{"compound": "Hf4Se5Te3", "space_group": "Pm", "method": "TM", "density of electronic states g(E) within roughly 0.4 eV on either side of the Fermi level [states/eV per atom]": 0.148}